Computed values

| formula | space group | method | result |
|---|---|---|---|
| Ba2RhPd3Sn4 | P-4m2, tetragonal | r2SCAN | lightness in the CIE L*a*b* color space 81; a* coordinate in CIELAB color space -2; b* (CIELAB color) 16; CIELAB chroma C* 17 |
| Cs3K2NaI6 | C2/m, monoclinic | r2SCAN+rVV10 | Na–I nearest-neighbor distance 3.33 Å; K–I nearest-neighbor distance 3.50 Å; Cs–I nearest-neighbor distance 3.76 Å |
| LaZn2GaGe | Imm2, orthorhombic | r2SCAN | Drude plasma energy ħΩ_p 3.49 eV; root-mean-square Fermi velocity 6.44 ×10⁵ m/s; electrical resistivity times electron MFP 27.6 ×10⁻¹⁶ Ω m²; lowest plasma frequency ω_p 2.44 eV; highest plasma frequency ω_p in any direction 4.13 eV; ρλ along the most favorable axis 20.5 ×10⁻¹⁶ Ω m² |
| K3Co(CN)6 | P21/c | r2SCAN | K/G 3.24; speed of sound (longitudinal) 3.77 km s⁻¹; transverse sound velocity 1.76 km s⁻¹; average speed of sound 1.99 km s⁻¹; Debye temperature 226 K; κ_ph,min 0.59 W/(m·K) |
| Y3Cu2Ga7 | Cmmm, orthorhombic | r2SCAN | avg. Bader vol. (Y) 16.0 Å³; avg. Bader vol. (Cu) 16.9 Å³; avg. Bader vol. (Ga) 20.2 Å³ |
| CHKN2 | P212121 | r2SCAN+rVV10 | C11 44.7 GPa; C12 20.7 GPa; C13 22.5 GPa; C22 43.6 GPa; C23 18.3 GPa; C33 42.3 GPa |
| Mg2PdAu4Zn | P4/mmm, tetragonal | r2SCAN | C11 162 GPa; C12 82.0 GPa; C13 119 GPa; C33 132 GPa; C44 62.6 GPa; C66 19.8 GPa |
| C20H20CoN2O8 | P-1, triclinic | r2SCAN+rVV10 | shear modulus μ 10.3 GPa; Young's modulus 27.1 GPa; Poisson coefficient 0.31; crystallographic density D_x 1.78 g/cm3; bulk modulus B 20.4 GPa; universal elastic anisotropy (A_U) 6.3 |
| Nb2InB | R-3m, rhombohedral | r2SCAN | ε_1 at 633 nm 6.5; ε_2 at 633 nm 20 |
| Ba2PdAu3Sn4 | P-4m2, tetragonal | r2SCAN | interband ε_2 at 0.5 eV 52; interband ε_2 at 0.75 eV 33; interband ε_2 at 1 eV 25; interband ε_2 at 1.25 eV 25; interband ε_2 at 1.5 eV 17; interband ε_2 at 2 eV 13 |
| HfNi15Sb4 | P4/mmm, tetragonal | r2SCAN | E_form -0.17 eV per atom |
| BaInBi3 | Pmn2_1, orthorhombic | r2SCAN+rVV10 | crystallographic density D_x 8.21 g/cm3 |
| BiGa2CrO6 | C2/c | r2SCAN+U | valence-band separation E_v1 − E_v2 within the VBM spin channel 0.00 eV |
| Mg14CoAlO16 | Pmmm, orthorhombic | r2SCAN+U | max. atomic-sphere spin moment m_s 1.79 Bohr magnetons |
| SmNiGa2 | Cmmm, orthorhombic | r2SCAN | avg. Bader charge (Sm) 1.55 e; avg. Bader charge (Ni) -0.71 e; avg. Bader charge (Ga) -0.42 e |
| bismuth nickelate | R3, rhombohedral | HSE06 | theoretical direct band gap 0.55 eV |